{"formula": "3-hexyne adsorbed on bare Ru(0001)", "case": "0.99 intact molecules per nm²", "xc": "r²SCAN+rVV10", "net Bader charge on the adsorbate [e]": -0.62, "work function change on adsorption [eV]": -0.99}
{"formula": "[Zn(C5H8NO2)(H2O)4]⁺(aq)", "case": "octahedral, singlet, ligand bound by 1 amine N and 1 carboxyl O; ligand, in any protonation state: L-prolinate", "xc": "ωB97M-V/SMD//B3LYP-D4 with no outer waters", "intrinsic atomic orbital charge on Zn [e]": 1.55, "intrinsic atomic orbital charge on the L-prolinate ligand [e]": -0.81, "mean intrinsic atomic orbital charge per water ligand [e]": 0.06, "intrinsic atomic orbital charge on the most positive H [e]": 0.432}
{"formula": "O interstitial in amorphous InGaZnO4", "case": "at a site where it rests at charge 0 as a peroxide ion, with O bonded to Ga at 1.94 Å, Ga at 2.32 Å, and O bonded to Ga at 1.89 Å, Zn at 2.27 Å, Zn at 2.36 Å", "xc": "hybrid DFT (HSE06)", "remark": "a learned potential made the glass; not checked against measurements, and a related check on crystals missed; a single hole may be bound too weakly; one site in one model", "transition level below conduction band (0/-1) [eV]": 0.55, "transition level below conduction band (-1/-2) [eV]": 1.68, "transition level above valence band (0/-1) [eV]": 2.02, "transition level above valence band (-1/-2) [eV]": 0.90}
{"formula": "SiC", "sg": "P63mc", "case": "S on C's site at the C core of the basal 90° Shockley partial, 4H polytype, Burgers vector 1/3⟨1-100⟩, line along ⟨11-20⟩, glide plane (0001), core structure: glide set, with the double-period reconstruction, one defect per 12.3 Å of line", "xc": "DFT (r2SCAN)", "remark": "not checked against measurements", "transition level above the bulk valence band (+2/+1, at the core) [eV]": 0.65, "transition level above the bulk valence band (+1/0, at the core) [eV]": 1.53, "transition level above the bulk valence band (+2/+1, in the bulk) [eV]": 2.11, "transition level above the bulk valence band (+1/0, in the bulk) [eV]": 2.38}
{"formula": "gaseous InMe2(AsH3)⁻", "case": "singlet, anion of: (arsine)dimethylindium", "xc": "ωB97X-D3(BJ)", "shortest In-C distance (center to ligand) [Å]": 2.287, "longest In-C distance (center to ligand) [Å]": 2.297, "In-As distance [Å]": 3.627, "smallest As-In-C angle [degrees]": 65, "largest As-In-C angle [degrees]": 88, "C-In-C angle [degrees]": 94}
{"formula": "hydroxylated α-Al2O3(0001), with 15.3 bridging OH per nm²", "case": "surface O atom (bonded to H and 2 Al, and to Al of the adsorbate; level with the adsorbate-free surface's top heavy atom; one of 2 alike) beside the adsorbed product of the step O-AlCl2* + H2O → O-AlCl(OH)* + HCl (earlier: AlCl3 monomer binds at O-H and loses Cl as HCl), coverage 0.73 per nm²", "xc": "PBEsol ΔSCF on r²SCAN+rVV10 geometries", "remark": "its lab check passed, but had no case like this; the product may have lower forms", "core-level O 1s binding energy (from the vacuum level of the adsorbate-free surface, calibrated to one measured line) [eV]": 536.56, "core-level O 1s binding-energy shift (relative to the substrate's own line) [eV]": 2.22}
{"formula": "HCl attack on a GeH2(OH)-SGeH3 cluster representing GeS2 with Ge–S bond rupture in aqueous medium", "case": "adduct-free direct pathway, 1 M etchant as a preformed complex, 3 added explicit waters", "xc": "PBE0-D3(BJ)/SMD//B3LYP-D4", "remark": "this method missed its lab check; the change with temperature is unreliable", "log10 of the Eyring rate per bond in s⁻¹ (80 °C, 1 mol/L of preassociated etchant)": 3.3}
{"formula": "a regular O atom near the interface of amorphous Al2O3 on amorphous InGaZnO4", "case": "2.4 Å into the amorphous InGaZnO4 from interface 1, total charge +1, reaction: O-H → H on another O, sought towards the channel's middle", "xc": "r²SCAN + harmonic transition-state theory", "remark": "one path at one site in one model; may include a change elsewhere in the stack; an end point may not be fully relaxed; the products have a lower arrangement; only H's modes are counted, with one too many at the saddle; no tunnelling; not checked against measurements", "kinetic isotope effect on the reverse rate, hydrogen over deuterium (at 125 °C)": 0.9, "kinetic isotope effect on the reverse rate, hydrogen over deuterium (at 400 °C)": 0.9}
{"formula": "diamond cubic elemental silicon", "sg": "Fd-3m", "case": "B-As pair (B_Si–As_Si), charge-state-specific ground-state geometry", "xc": "hybrid DFT (HSE06)", "relaxation volume (charge 0) [Å³]": -15.6, "slope of the formation energy with tensile biaxial strain in the (001) plane (charge 0) [meV/%]": 120, "slope of the formation energy with tensile strain under uniaxial stress along [110] (charge 0, minimum over orientations) [meV/%]": 53, "slope of the formation energy with tensile strain under uniaxial stress along [110] (charge 0, maximum over orientations) [meV/%]": 59}
{"formula": "α-cristobalite SiO2(101) surface with 4.9 single silanol groups per nm²", "case": "band of the scissor of SiH2 bonded to two O (one mode per cell) at the reacting site after the step O-SiH3* + H2O → O-SiH2(OH)* + H2 (earlier: SiH3(NiPr2) binds at O-H and loses NiPr2 as HNiPr2), in-plane cell area of 1.6 nm²", "xc": "DFT (PBEsol)", "remark": "such values missed their lab check in r2SCAN+rVV10; the product may have lower forms", "harmonic wavenumber [cm-1]": 927}
{"formula": "a-GaZnO (Ga:Zn = 1:5)", "case": "Ga atom (neighbours O at 1.82, 1.82 and 1.83 Å; nearest metal Ga at 2.90 Å; 1.79 Å from the defect) at an O vacancy (charge +1; the missing O was bonded to 2 Ga and 1 Zn; nearest metals Ga at 1.8 Å, Ga at 2.0 Å, Zn at 2.6 Å, Zn at 3.0 Å and Zn at 3.4 Å)", "xc": "LAK on r²SCAN geometries", "remark": "a learned potential made the glass; this form is never the stable one in HSE06", "net s spin on the atom (in its PAW sphere) [electrons]": 0.029, "net p spin on the atom (in its PAW sphere) [electrons]": 0.059, "net d spin on the atom (in its PAW sphere) [electrons]": 0.016}
{"formula": "cyclo-C(CHCH3)CHCHCHCH adsorbed on Rh(111)", "xc": "rev-vdW-DF2", "remark": "this method missed its lab check on binding energies", "harmonic free energy of adsorption at 10 Pa (200 °C) [eV]": -2.18, "harmonic free energy of adsorption at 10 Pa (300 °C) [eV]": -1.87, "harmonic free energy of adsorption at 10 Pa (400 °C) [eV]": -1.57}
{"formula": "monoclinic hafnium(IV) oxide", "case": "Ru interstitial defect (Ru_i), total magnetic moment 2 μB for q = +4 and 1 μB for q = +3", "xc": "DFT (r2SCAN)", "remark": "an unsure charge correction; such energies were too low in their lab check", "vertical emission energy if radiative (electron capture at charge +4) [eV]": 3.29}
{"formula": "atomic F adsorbed on amorphous Si2N2O with 1.7 NH2, 3.4 OH and 3.4 NH per nm²", "case": "surface coverage 0.85 /nm²", "xc": "ωB97M-V//r²SCAN+rVV10", "remark": "not checked against measurements; one small patch, and a learned potential made the glass; the surface is metastable, as it has a lower form; a bond of the surface opens", "adsorption energy (negative if bound) [eV]": -3.26, "adsorption energy (against half a free F2 molecule) [eV]": -2.44}
{"formula": "the gas-phase dissociative ionization e⁻ + RuH2(CO)3 → RuH(CO)3 + H⁺ + 2 e⁻", "xc": "PBE0-D3(BJ)//ωB97X-D3(BJ)", "remark": "not checked against measurements", "thermochemical threshold energy at 0 K [eV]": 16.43}
{"formula": "gaseous PhPO3H2", "case": "name: phenylphosphonic acid", "xc": "B2GP-PLYP-D3(BJ)//ωB97X-D3(BJ)", "remark": "not checked against measurements", "adiabatic ionization energy [eV]": 9.28}
{"formula": "MoF6 on the Si-precovered (16.9 atoms nm⁻²), Si-terminated tetragonal MoSi2(112) surface", "case": "in-plane cell area 1.24 nm²", "xc": "rev-vdW-DF2", "remark": "the layer rearranges into a lower form than its reference; the layer has a lower arrangement that the search missed", "shortest bond from adsorbate F to surface Si [Å]": 1.71, "longest Mo-F bond length within the adsorbate [Å]": 2.29}
{"formula": "reaction MoH2(Cp)* → MoH2* + (Cp)* on Mo(110)", "xc": "optB88-vdW//rev-vdW-DF2", "remark": "this method puts whole depositions too far uphill", "reaction energy (each species adsorbed separately) [eV]": 0.09}
{"formula": "an isolated pair of neutral Ca and W atoms", "case": "lowest electronic state found, spin-unrestricted", "xc": "scalar-relativistic Hartree-Fock", "remark": "unlike r2SCAN's", "net number of unpaired spins (2.4 Å apart)": 4, "net number of unpaired spins (2.6 Å apart)": 4}
{"formula": "titanium(IV) carbide", "sg": "Fm-3m", "case": "O randomly substituted for C, concentration 6% on the carbon sublattice, 2.9 per 100 sites overall", "xc": "r²SCAN on PBEsol geometries", "density of states at the Fermi level [states/(eV atom)]": 0.16}
{"formula": "gas-phase reaction Al(N(CH3)2)2(CH3) → Al(N(CH3)2)(CH3) + N(CH3)2", "xc": "ωB97M-V//PBE0-D3(BJ)", "remark": "not checked against measurements", "reaction enthalpy at 298 K [kJ/mol]": 391.1}
{"formula": "CH2CH2CH2C(a) → CHCH2CH2C(a) + H(a) on the Ir(211) facet", "xc": "r²SCAN+rVV10//rev-vdW-DF2", "remark": "not checked against measurements", "reaction energy (each species adsorbed separately) [eV]": -0.47}
{"formula": "TiTaN2", "sg": "I41/amd", "case": "Co diffusing by the vacancy mechanism, ordered-alloy cell, substitutional defect at N as a complex with a N monovacancy", "xc": "DFT (r2SCAN)", "Bader charge of Co (in the lowest state) [e]": -1.54, "magnetic moment of Co (in the lowest state) [μB]": 0.0, "relaxation volume (in the lowest state) [Å³]": 6.7, "shortest Co-Ti distance (in the lowest state) [Å]": 2.17, "shortest Co-Ta distance (in the lowest state) [Å]": 2.26}
{"formula": "gas-phase ligand-exchange intermediate (reactants RuCl4 + BH3, products RuHCl3 + BH2Cl)", "case": "in the singlet state, with the new bonds and those yet to be cleaved", "xc": "PBE0-D3(BJ)//ωB97X-D3(BJ)", "remark": "not checked against measurements; a ground state's spin is unsure", "enthalpy at 298 K relative to the separated reactants [kJ/mol]": -110.6}
{"formula": "O vacancy with 2 of its neighboring O swapped for 2 N, near the a-HfO2/a-InGa3Zn2O8 interface", "case": "depth in a-HfO2 = 0.2 Å, relative to interface 1", "xc": "HISS", "remark": "one site in one model; shallow levels aren't counted; includes a wider rearrangement of the stack; the defect moves or rebonds away from this site; a nearby site is lower; a lower state of another sort isn't counted", "stable charge with the Fermi level at the VBM of amorphous InGa3Zn2O8 [e]": 4, "stable charge with the Fermi level at the CBM of amorphous InGa3Zn2O8 [e]": 0.00}
{"formula": "gas-phase reaction Y(OtBu)3 → Y(OH)(OtBu)2 + Me2C=CH2", "xc": "transition-state theory on r²SCAN-D4//PBE0-D3(BJ)", "remark": "not checked against measurements", "log10 of the high-pressure rate constant in s⁻¹ (200 °C)": -15.2, "log10 of the high-pressure rate constant in s⁻¹ (300 °C)": -10.2, "log10 of the high-pressure rate constant in s⁻¹ (400 °C)": -6.7}
{"formula": "vacuum-separated ZrO2 (110) slab containing 4 cation planes and constructed from the tetragonal structure (space group P42/nmc)", "case": "3.6 × 3.6 × 5.2 Å cell setting, bare surfaces, lateral lattice parameters relaxed under symmetry constraints, areas from the unrelaxed slab", "xc": "r²SCAN+rVV10", "remark": "this method missed its lab check; keeps its phase only while its symmetry is held", "change from the bulk in the spacing between cation layers 1 and 2 (counted from the surface, mean of both faces) [%]": 3.4, "change from the bulk in the spacing between cation layers 2 and 3 (counted from the surface, mean of both faces) [%]": 1.9}
{"formula": "reaction Co(Me-amd)2* → Co(CH3NC(CH3)NCH2)(Me-amd)* + H* on Co(0001)", "case": "Me-amd: N,N'-dimethylacetamidinate", "xc": "r²SCAN+rVV10//rev-vdW-DF2", "remark": "the same calculation in rev-vdW-DF2 missed its lab check; its magnetic state may differ from rev-vdW-DF2's; may be bound too weakly, as this method favours another spin", "activation barrier from the adsorbed reactant [eV]": 0.83, "energy of the transition state relative to the gas-phase reactant [eV]": -2.72}
{"formula": "gas-phase reaction ZrCl4(NMe3) → ZrCl4 + NMe3", "xc": "a collision-limit estimate on ωB97M(2)//PBE0-D3(BJ)", "remark": "not checked against measurements", "log10 of an upper bound on the high-pressure rate constant in s⁻¹ (200 °C)": 7.2, "log10 of an upper bound on the high-pressure rate constant in s⁻¹ (300 °C)": 9.1, "log10 of an upper bound on the high-pressure rate constant in s⁻¹ (400 °C)": 10.5}
{"formula": "gaseous ZrCl(NH2)3", "case": "name: triamidochlorozirconium", "xc": "ωB97X-D3(BJ)", "Zr-Cl distance [Å]": 2.388, "Zr-N distance (center to ligand) [Å]": 2.029, "smallest Cl-Zr-N angle [degrees]": 111, "largest Cl-Zr-N angle [degrees]": 112, "N-Zr-N angle [degrees]": 107}
{"formula": "Zr(NEtMe)4 adsorbed on TiN(111), with a full layer of O in the places of the next N, and H on one O in three", "case": "coverage 0.62 per nm², intact", "xc": "r²SCAN+rVV10", "remark": "an idealized termination; at best metastable, as a reacted form is lower in r2SCAN+rVV10", "deformation energy of the surface [eV]": 0.02, "deformation energy of the adsorbate [eV]": 0.12, "interaction energy of the deformed adsorbate and surface [eV]": -1.28, "nonlocal dispersion term of the adsorption energy [eV]": -0.83}
{"formula": "Os lattice-matched in-plane to an Al(100) substrate", "xc": "rev-vdW-DF2", "remark": "the same calculation in r2SCAN+rVV10 missed its lab check on wetting", "energy per atom to add monolayer 1 from the unstrained bulk metal (negative if it wets) [eV]": 1.34, "energy per atom to add monolayer 2 from the unstrained bulk metal [eV]": -0.03, "energy per atom to add monolayer 3 from the unstrained bulk metal [eV]": 0.48, "change in surface energy from the first monolayer, against the bulk metal [J/m²]": 2.62, "binding energy per atom of the first monolayer against free atoms (positive if bound) [eV]": 7.38, "energy per atom to bury the first monolayer under the substrate's top layer [eV]": -1.81}